Computed values

formula; symmetry; case; functional; result
ScTiP; No. 129; -; v2-sregTM; near-Fermi-level density of states (DOS, window half-width ≈ 0.2 eV) 0.901 states/eV per atom
Sc₄PdGa₃(110) surface; No. 123; 7.0-Å-thick slab; HSE12; near-Fermi-level density of states (DOS, window half-width ≈ 0.2 eV) 0.601 states/eV per atom
MgY2S3; I4/mmm; -; HSE03; near-Fermi-level density of states (DOS, window half-width ≈ 0.2 eV) 0.243 states/eV per atom
Ni₈Al; No. 139; -; optPBE-vdW; "near-Fermi-level density of states (DOS, window half-width ≈ 0.2 eV) 1.297 states/eV per atom; spin polarization near E_F -52.66 %; maximum spin magnetic moment on a single atom 0.380 Bohr magnetons"
Sc₄AgCu; No. 123; -; GGA-PBEsol; "near-Fermi-level density of states (DOS, window half-width ≈ 0.2 eV) 1.387 states/eV per atom; spin polarization near E_F 22.57 %; G_Hill 32.24 GPa; VRH Young's modulus 84.40 GPa; stiffness matrix element C11 111.3 GPa; stiffness matrix element C12 47.00 GPa"
IrNi; No. 141; -; WC; "near-Fermi-level density of states (DOS, window half-width ≈ 0.2 eV) 1.107 states/eV per atom; Fermi velocity averaged over the Fermi surface 3.440 10⁵ m/s"
USi₃(311) surface; No. 221; 12.0-Å-thick slab; HSEsol; near-Fermi-level density of states (DOS, window half-width ≈ 0.2 eV) 0.588 states/eV per atom
MgHfZn(100) surface; No. 129; 9.6-Å-thick slab; r2SCAN+SOC; near-Fermi-level density of states (DOS, window half-width ≈ 0.2 eV) 0.582 states/eV per atom